Computed values

Crystal  Symmetry  Method  Remark  Density of states within about 0.2 eV of the Fermi energy [states/eV per atom]
MgZnSSe  P4/mmm, tetragonal  r2SCAN  doubtful  0.053